## SrPbCl4 (P4/mmm)
PBEsol results
heat of formation: -1.9 eV atom⁻¹

## AlB3N3P (R3m)
LDA results
heat of formation: -0.9 eV atom⁻¹

## ordered AlP0.8Sb0.2 (I-4)
r2SCAN+D4 results
heat of formation: -0.6 eV atom⁻¹

## ordered K0.5Rb0.5MgAgTe2 (C222)
SevenNet-l3i5+D3(BJ) (machine-learned potential) results
heat of formation: -0.7 eV atom⁻¹

## Be2Zn3S3Te2 (R3m)
HSE06 results
heat of formation: -0.7 eV atom⁻¹

## ordered Zr0.5Ti0.5MoS4 (Cm)
rVV10 results
heat of formation: -1.1 eV atom⁻¹

## V6NiPt (Pm-3)
PBEsol results
heat of formation: -0.3 eV atom⁻¹

## Rb2PdF2Br2 (Pmm2)
r2SCAN results
heat of formation: -1.9 eV atom⁻¹

## AgCu2Sn (Ama2)
LDA results
remark: doubtful: it includes the strain energy of another functional's geometry
heat of formation: 0.0 eV atom⁻¹

## SrPt3Al2 (P6/mmm)
optB88-vdW results
heat of formation: -1.1 eV atom⁻¹

## Mg5Zn (P-6m2)
LDA results
heat of formation: 0.0 eV atom⁻¹

## ordered Ta0.75Nb0.25S2 (R-3m)
r2SCAN+D3(BJ) results
heat of formation: -1.3 eV atom⁻¹

## ordered KGa0.5Al0.5O2 (I-4)
MACE-MPA-0 (machine-learned potential) results
heat of formation: -2.3 eV atom⁻¹

## PtBiTe (Pmn2_1)
mBEEF results
heat of formation: -0.4 eV atom⁻¹

## Ga4BiSb3 (I4mm)
rVV10 results
heat of formation: 0.0 eV atom⁻¹

## fluorite-type Al2Cu (Fm-3m)
PBEsol results
heat of formation: -0.2 eV atom⁻¹
expt.: Al2Cu (I4/mcm): formation enthalpy = -0.141 eV/atom (298 K)

## IrO3 (R-3c)
HSE06 results
remark: doubtful: it includes the strain energy of another functional's geometry
heat of formation: -0.2 eV atom⁻¹

## HfTiTaPd (P4mm)
AM05+SOC results
remark: doubtful: it includes the strain energy of another functional's geometry
heat of formation: -0.3 eV atom⁻¹

## Pd3LiAg2O6 (P2/m)
PBEsol results
heat of formation: -0.6 eV atom⁻¹

## Ba3Cd3SbAs2H3 (R3)
PET-OMAD-S (machine-learned potential) results
heat of formation: -0.6 eV atom⁻¹

## Ag3Ga3S3Te2Se (P31m)
r2SCAN results
remark: doubtful: it includes the strain energy of another functional's geometry
heat of formation: -0.1 eV atom⁻¹

## Cu5Si (Cmmm)
vdW-DF2 results
heat of formation: 0.1 eV atom⁻¹

## Zr3In (P6_3/mmc)
PET-OMat-S (machine-learned potential) results
heat of formation: -0.2 eV atom⁻¹

## Y2Ga2AlAs5 (R3m)
PBEsol results
heat of formation: -0.5 eV atom⁻¹